Simulation summary

Calculations on initially bare Si(100), with buckled dimers (p(2×2)), after adsorbing 5.1 HBr per nm² (1.18 nm² cell) with r2SCAN+rVV10 (remark: a rebuilt layer, which a real surface needn't reach) yield a N$_{broken}$ (back bonds, per cell) of 3.
With r2SCAN with semicore states, we obtain for a Ga atom (bonded to 4 O at 1.83 to 1.89 Å) in gallium zinc oxide (amorphous, 5 Ga per 1 Zn) (quenched, defect-free, sample ID 6) (remark: such values missed their lab check; a learned potential made the glass) a ⁷¹Ga quadrupole coupling C_Q (eQV_zz/h) of 29.7 MHz.
With r2SCAN, we obtain for Ir migration by the vacancy mechanism in CoSi2 (Fm-3m) (starting from Ir on Si's site and a vacancy of Si, whose lowest pair has Ir moved to Co's site) (remark: not checked against measurements; an upper bound; a lower path may be missing; activation energies built on it missed their lab check) a 3D migration barrier of 2.38 eV and a maximum saddle-point energy of the dopant-moving jumps, with the lowest dopant–vacancy pair as zero of 1.23 eV.
Calculations on an In atom (bonded to 6 O; 3.44 Å from the defect) at an O vacancy holding one H (charge -1; as H on metal; the missing O was bonded to 1 In and 2 Ga; nearest metals In at 1.5 Å, Ga at 2.1 Å, Ga at 2.1 Å, In at 3.2 Å and Ga at 3.4 Å) in indium gallium oxide (amorphous, 2 In per 1 Ga) with r2SCAN (remark: such values missed their lab check, which had only other elements; a learned potential made the glass; the structure isn't a minimum in HSE06; it may ionize in a larger cell; metals trap two of the electrons, and in HSE06 such forms are almost never as stable as charge +1) yield a ¹¹⁵In NMR quadrupolar coupling parameter C_Q of 209 MHz and an asymmetry parameter of the nuclear quadrupole interaction of 0.70.
With harmonic transition-state theory on optB88-vdW//rev-vdW-DF2, we obtain for the reaction MoCp(CO)2(NO)* → Mo(cyclo[CCHCHCHCH])(CO)2(NO)* + H* on Mo(110) precovered with 11.4 O per nm² (1.75 nm² cell) (remark: the same calculation in rev-vdW-DF2 missed its lab check on clean surfaces' barriers; the layer rearranges into a higher form than its reference, and a lower one may exist; the layer has a lower arrangement that the search missed; may be too fast, as any rise to the separated fragments isn't counted) a decadic logarithm of the forward rate coefficient in s⁻¹ at 200 °C of -0.4, a decadic logarithm of the forward rate coefficient in s⁻¹ at 300 °C of 2.0 and a decadic logarithm of the forward rate coefficient in s⁻¹ at 400 °C of 3.7.
With harmonic transition-state theory on rev-vdW-DF2, we obtain for the reaction SiH3N(CH3)2* → N(CH3)2* + SiH3* on Si-terminated TaSi2(10-12) precovered with 3.9 N(CH3)2 per nm² (surface cell area 1.53 nm²) (remark: this method missed its lab check on clean surfaces' barriers; the barrier may be far too high, as the path may not begin at the reactant's lowest pose; the layer rearranges into a higher form than its reference, and a lower one may exist; a lower path, on which other bonds change too, may exist; may be too fast, as any rise to the separated fragments isn't counted) a log10 γ (reaction probability per gas-phase collision with the surface, no blocking by the layer, 300 °C) of -12.8.
With PBEsol ΔSCF on r2SCAN+rVV10 geometries, we obtain for an O atom (bonded to C and Sn, and to Cu of the surface; one of 2 alike) of intact adsorbed Sn(OMe)4 on clean Cu(111) (coverage 1.14 × 10¹⁴ cm⁻²) (remark: its lab check passed, but had no case like this; partly dissociated, with a bond stretched by over 18%) a binding energy of the O 1s photoemission line (zero at the Fermi level, calibrated using one measured line) of 530.58 eV.
With r2SCAN on r2SCAN+rVV10 geometries, we obtain for the reaction In-O + NH3 → In-NH2 + H-O of one molecule with one In-O bond in InGaZnO$_4$ in non-crystalline form (reaction at the bond whose TS lies lowest of those examined) (remark: barely checked against measurements; a learned potential made the glass; probably about 0.2 eV too low, to judge by coupled cluster on molecules; the search is unsure in glasses with a metal; includes the molecule's move from another atom, where it may react more easily) an E$_{act}$ with respect to the molecule's most favorable state next to the bond of 0.41 eV.
Calculations on a surface F atom (bonded to Ga, and to Hf of the adsorbate; level with the adsorbate-free surface's top heavy atom) beside reacted HfCl4 (turned into Cl4FHf (with F from the slab, on F and Ga)) on GaN(10-10), with one F on each top Ga and one H on each top N (coverage 1.01 × 10¹⁴ cm⁻²) with PBEsol ΔSCF on r2SCAN+rVV10 geometries (remark: its lab check passed, but had no case like this; other products may be lower) yield a F 1s binding energy (referenced to the vacuum level of the adsorbate-free surface, calibrated to one measured line) of 691.56 eV.
Calculations on Ca on Hf's site next to a vacancy of O in monoclinic HfO2 (P21/c) (on the O site with 3 Hf neighbours at a mean 2.08 Å, net spin 0 μB at charge +2 and 1 μB at charge +1, in a metastable form at charge +1) with HISS (remark: one charge is never the lowest (negative U)) yield a generalized coordinate change ΔQ, charge states +2/+1 of 3.51 amu^½ Å and a maximum displacement of any atom between the q = +2 and q = +1 geometries of 0.17 Å.
With r2SCAN+rVV10, we obtain for Hf$_{0.5}$Zr$_{0.5}$O$_2$ (polar orthorhombic Pca2₁) doped with Pr on 18.8% of the cation sublattice and charge-balanced by vacancies on 4.69% of O sites (zero stress, one Hf$_{13}$Zr$_{13}$Pr$_6$O$_{61}$ special quasirandom structure (SQS)) (remark: the polar phase is strongly distorted) an effective coordination number of O of 3.3 and an average bond distance of O to its bonded neighbors of 2.160 Å.
Calculations on the reaction O-AlMe(OiPr)* + H2O → O-Al(OH)(OiPr)* + CH4 (co-reactant's ligand exchange; following O-H* + AlMe2(OiPr) → O-AlMe(OiPr)* + CH4; the grafted Al is bonded to two O of the surface) on hydroxylated ZrO$_2$(-111) of the monoclinic phase, with 4.5 bridging OH groups per nm² (1.33 nm² supercell) with HSE06-D3(BJ)//r2SCAN+rVV10 (remark: r2SCAN+rVV10 missed its lab check on barriers; a higher saddle may lie on the way; the barrier may be largely the molecule's release from another site) yield an energy barrier relative to the adsorbed reactants of 1.43 eV, a saddle-point energy relative to the reactant asymptote of 0.20 eV and a back-reaction barrier from the surface-bound products of 1.84 eV.
With optB88-vdW//rev-vdW-DF2, we obtain for the reaction Al(C2H5)2(EtCp)* → Al(C2H5)2* + (EtCp)* on Al-terminated Ni2Al3(10-11) (remark: this method puts whole depositions too far uphill; an adsorbate's ring lies on the surface, and has nearly left its metal) a Δ$_r$E for separately adsorbed species of -0.50 eV.
With DD-PBE0 on HSE06 geometries, we obtain for Ca on Al's site next to Li on Al's site in wurtzite AlN (P63mc) (charge 0, spin 1/2, about C1 symmetry, nucleus: Al with 4 N at 1.84 to 1.96 Å, 2.79 Å from the atom with the most spin) (remark: the isotropic part lacks core polarization) an isotropic ²⁷Al HFCC of -6.09 MHz and a b(²⁷Al) = (A$_∥$ − A$_{iso}$)/2 of 2.03 MHz.
With ωB97X-D3(BJ), we obtain for gaseous MoO(OH)BrCl2 a permanent dipole moment of 2.20 D.
Calculations on the hydrogen-nitrogen pair (H$_\text{i}$–N$_\text{O}$) in cubic Y$_2$O$_3$ (No. 206) (charge -1, spin 1/2, about C1 symmetry, nucleus: Y with 5 O at 2.24 to 2.39 Å, 1 N at 2.43 Å and 1 H at 2.53 Å, with the most spin) with PBEsol on HSE06 geometries (remark: hardly checked against measurements for such a metal; this charge is never the stable one; the orbital term is left out, and may be large; the isotropic part lacks core polarization) yield an isotropic hyperfine constant a of yttrium-89 of -29.8 MHz and an anisotropic ⁸⁹Y hyperfine parameter b (A∥ = a + 2b) of -3.23 MHz.